DFT results

r2SCAN+rVV10 shifted to the HSE06 gap run on Dy2GeBr2 [P-3m1] finished: RI at 589 nm (polarization ⊥ c) = 2.33, n (E ∥ c, λ = 589 nm) = 3.13
r2SCAN+rVV10 shifted to the HSE06 gap run on Cs2Tl2MgBr6 [C2/m] finished: refractive index at 589 nm in a direction 56° from the a axis = 1.89, principal refractive index at 589 nm (axis inclined 33° to c) = 1.94, refractive index along the b axis at 589 nm = 1.94
r2SCAN+rVV10 shifted to the HSE06 gap run on C₆H₆FN [Pca2₁, orthorhombic] finished: refractive index for 589 nm light polarised parallel to the a-axis = 1.89, refractive index along the b axis at 589 nm = 1.88, n (E ∥ c, λ = 589 nm) = 1.79
r2SCAN+rVV10 shifted to the HSE06 gap run on C₁₆H₂₂Cl₂N₂O₆PdS₂ [P1̄, triclinic] finished: refractive index at 589 nm in a direction 42° from the a axis = 1.61, principal refractive index at 589 nm (axis inclined 20° to c) = 1.86, refractive index n at 48° from [010] (λ = 589 nm) = 1.88
r2SCAN+rVV10 shifted to the HSE06 gap run on C6H6N4O [P21/c] finished: principal refractive index at 589 nm (axis inclined 37° to c) = 1.50, refractive index along the b axis at 589 nm = 2.08, refractive index at 589 nm in a direction 38° from the a axis = 2.17
r2SCAN shifted to the HSE06 gap run on La6Ti2O5S8 [P21/m] finished: refractive index along the b axis at 589 nm = 2.63, refractive index at 589 nm in a direction 22° from the a axis = 2.65, principal refractive index at 589 nm (axis inclined 15° to c) = 2.71
r2SCAN shifted to the HSE06 gap run on Li₂CaSiSe₄ [I4̄2m, tetragonal] finished: RI at 589 nm (polarization ⊥ c) = 2.43, n (E ∥ c, λ = 589 nm) = 2.39
r2SCAN shifted to the HSE06 gap run on Ba₂V₂O₇ [P1̄, triclinic] finished: principal refractive index at 589 nm (axis inclined 20° to c) = 1.97, refractive index at 589 nm in a direction 58° from the a axis = 2.01, refractive index n at 32° from [010] (λ = 589 nm) = 2.04
r2SCAN+rVV10 shifted to the HSE06 gap run on RbGaAl₂Br₈ [R3̄, rhombohedral] finished: RI at 589 nm (polarization ⊥ c) = 1.89, n (E ∥ c, λ = 589 nm) = 1.88
r2SCAN+rVV10 shifted to the HSE06 gap run on C₇H₆ClNO₅ [P1̄, triclinic] finished: refractive index n at 31° from [010] (λ = 589 nm) = 1.53, refractive index at 589 nm in a direction 40° from the a axis = 1.96, principal refractive index at 589 nm (axis inclined 46° to c) = 2.05
r2SCAN shifted to the HSE06 gap run on CdH₂Se₂O₈ [P2₁/c, monoclinic] finished: refractive index along the b axis at 589 nm = 1.68, refractive index at 589 nm in a direction 25° from the a axis = 1.69, principal refractive index at 589 nm (axis inclined 45° to c) = 1.72
r2SCAN+rVV10 shifted to the HSE06 gap run on Ag₂CdSnTe₄ [I4̄2m, tetragonal] finished: RI at 589 nm (polarization ⊥ c) = 2.72, n (E ∥ c, λ = 589 nm) = 3.10
r2SCAN shifted to the HSE06 gap + spin-orbit coupling run on Cs2AuBr [P4/mmm] finished: RI at 589 nm (polarization ⊥ c) = 2.29, n (E ∥ c, λ = 589 nm) = 2.18
r2SCAN+rVV10 shifted to the HSE06 gap run on Rb₂BaPb₂S₄ [C2/m, monoclinic] finished: principal refractive index at 589 nm (axis inclined 56° to c) = 2.50, refractive index at 589 nm in a direction 27° from the a axis = 2.67, refractive index along the b axis at 589 nm = 2.84
r2SCAN+rVV10 shifted to the HSE06 gap run on BaAs2Se4 [Cc] finished: refractive index along the b axis at 589 nm = 3.52, principal refractive index at 589 nm (axis inclined 12° to c) = 3.68, refractive index at 589 nm in a direction 36° from the a axis = 4.05
r2SCAN shifted to the HSE06 gap run on La₆CoGe₂S₁₄ [P3, trigonal] finished: RI at 589 nm (polarization ⊥ c) = 2.51, n (E ∥ c, λ = 589 nm) = 2.50